Simulation summary

| Compound | Symmetry | System | Functional | Remark | Result | measured |
|---|---|---|---|---|---|---|
| Sc3GeSe2 | Immm | uniaxial strain ∥ [100]: +3% | DFT-r2SCAN | - | longest distance from Se to its first shell of neighbours 2.839 Å; mean transverse strain -0.714 % | - |
| BeZnB | F-43m | - | DFT-PBEsol | - | resistivity at 300 K 6.2 μΩ cm | - |
| NbMn4Pb | F-43m | - | MS-B86bl | - | density of states within about 0.2 eV of the Fermi level 1.184 states/eV per atom; spin polarisation near the Fermi level 21.95 %; largest spin moment on one atom 1.691 μB | - |
| SrZnSi | P6_3/mmc | - | PBEsol+SOC | - | density of states within about 0.2 eV of the Fermi level 0.245 states/eV per atom | - |
| WAgGa2 | P4/mmm | - | DFT (LDA) | doubtful | mean Fermi velocity 6.260 10⁵ m/s | - |
| La2CSe | P6_3/mmc | - | PET-OMAD-S (machine-learned potential) | without LO-TO splitting | highest zone-center phonon 351 cm-1 | - |
| Al5PSb4 | I-4 | - | DFT-PBEsol | - | formation energy -0.20 eV/atom | - |
| Ta2Ru2IrCo3 | C2/m | - | DFT-HSE06 | - | elastic Debye temperature 464.6 K | - |
| hexagonal Ga2S3 | - | - | HSEsol | - | calculated band gap 2.85 eV | Ga2S3 (Cc): band gap 2.8 eV |
| La2RuTe | R-3m | - | DFT-HSE06 | - | volume 29.8 Å³/atom | - |
| Hf2Ti2As | P-3m1 | - | DFT-r2SCAN | doubtful: the average over energy may be far from the value at the Fermi level itself, and can even change the other way | density of states within about 0.2 eV of the Fermi level 0.748 states/eV per atom | - |
| Sr4TeSe3 | P4/mmm | - | DFT-r2SCAN | without LO-TO splitting | highest zone-center phonon 164 cm-1 | - |
| SrZrO3 | R-3 | - | DFT-r2SCAN | - | lattice constant a 5.689 Å; lattice constant c 16.04 Å; density 5.028 g/cm³; mean distance to the nearest neighbour 2.139 Å; mean distance from Sr to its 6 nearest neighbours 2.533 Å | SrZrO3 (Pnma): density 5.45 g/cm³ |
| Hg3Se2Te | Imm2 | - | DFT-HSE06 | - | calculated band gap 0.00 eV | - |
| Xe | Pm-3n | - | r²SCAN+D3(BJ) | - | volume 65.4 Å³/atom | - |
| Ti3CoRh2 | P4/mmm | - | DFT-HSE06 | - | volume 14.3 Å³/atom | - |